DFT results

- thermal ALD process for NiSi with NiCl2 as the first precursor and SiH2I2 as the second reactant on Ni- and Si-co-terminated NiSi(111), doses: 10 Pa for 2 s then 100 Pa for 10 s, with 5 s purges: a mean-field microkinetic model on r2SCAN+rVV10//rev-vdW-DF2 (worse than guessing on published processes) (remark: this model missed its lab check; growth from the precursor alone may be false; some by-products' volatility is assumed; self-limited growth; the amount may depend on the film's assumed reach) net Ni growth per cycle (200 °C) 13 atoms/nm², net Si growth per cycle (200 °C) 18 atoms/nm²
- three-step thermal ALD of NiSi2 with NiCl2, Si2Cl6 and H2 pulses, in that order, on Si-terminated NiSi2(111), doses: 10 Pa for 2 s then 100 Pa for 10 s then 100 Pa for 10 s, with 5 s purges: a mean-field microkinetic model on RPBE//rev-vdW-DF2 (worse than guessing on published processes) (remark: this model missed its lab check; growth from the precursor alone may be false; some by-products' volatility is assumed; saturation is unsure, as dense layers rebuild the surface; self-limited growth, off the film's composition; not yet steady) net Ni growth per cycle (400 °C) 0.22 atoms/nm², net Si growth per cycle (400 °C) 0.00 atoms/nm²
- thermal ALD of Ni2Si on Ni-terminated δ-Ni2Si(100) (axes b < a < c) from NiCp2, then SiH2Cl2, doses: 10 Pa for 2 s then 100 Pa for 10 s, with 5 s purges: a mean-field microkinetic model on optB88-vdW//rev-vdW-DF2 (worse than guessing on published processes) (remark: this model missed its lab check; the model has no sink for the precursor's carbon, so any that stays limits growth; some by-products' volatility is assumed; self-limited growth, off the film's composition, with solid SiC favoured) net Ni growth per cycle (300 °C) 0.71 atoms/nm², net Si growth per cycle (300 °C) 1.2 atoms/nm²